DFT results

- C32 Nb31 (space group Pm-3m, no. 221): DFT (PBEsol) formation energy -0.55 eV/atom